{"formula": "Sr2N2Cl", "sg": "C2/c", "case": "-3% biaxial strain in the (001) plane", "xc": "DFT (LDA)", "theoretical bandgap energy [eV]": 0.00}
{"formula": "RuPdGaAl", "sg": "F-43m", "xc": "DFT-PBEsol", "lowest Γ-point phonon frequency excluding acoustic modes (imaginary reported as negative) [cm⁻¹]": 171.9, "electron-phonon coupling parameter": 0.247, "average distance an electron travels between collisions at 300 K [nm]": 20.11}